Calculated properties

4H-silicon carbide [P63mc], Cl-Sc pair (Cl_C–Sc_Si), 4H polytype, charge +1, spin 1/2, on the quasi-cubic site of C and the quasi-cubic site of Si, about Cs symmetry, nucleus: Sc with 4 C at 2.06 to 2.36 Å and 1 Cl at 2.49 Å, part of the defect, 4.11 Å from the atom with the most spin by hybrid DFT (HSE06) → net spin on the atom (in its Voronoi cell) 0.002 electrons, net d spin on the atom (in its PAW sphere) 0.002 electrons
monoclinic hafnium dioxide, W-H pair (W_Hf–H_i), charge 0, spin 1/2, about C1 symmetry, nucleus: Hf with 7 O at 2.04 to 2.25 Å, 3.31 Å from the atom with the most spin by r2SCAN on HSE06 geometries → net spin on the atom (in its Voronoi cell) 0.001 electrons